Crystal; Space group; Case; Method; Result
hexagonal Ba2NiAuAs2; P-6m2; -; PET-OMat-S (machine-learned potential); softest optical mode frequency at q = 0 (negative if unstable) 53.06 cm-1
trigonal CsScGeBr6; P312; applied [11-20]–[0001] shear of +3%; DFT-PBEsol; "energy relative to the unstrained structure 0.514 meV/atom; shear component of the stress tensor 0.139 GPa"
SnPb3Ge4Si4; P1; -; DFT-PBEsol; "density of states N(E) averaged over approximately EF ± 0.4 eV 0.137 states/eV per atom; modulus of rigidity (Hill average) 30.57 GPa; Young's modulus (Voigt–Reuss–Hill average) 77.54 GPa; highest Gamma-point phonon wavenumber of the calculated cell 407.9 cm-1; E_mix (ref. SnGeSi and PbGeSi, both C2/m) 3.645 meV/atom; Hill-averaged Poisson ratio 0.268"
rhombohedral Sc2YAl2N5; R3m; +1.5% equibiaxial strain in (0001); DFT-PBEsol; "energy relative to the unstrained structure 7.125 meV/atom; mean in-plane stress σ∥ (positive = tensile) 6.980 GPa"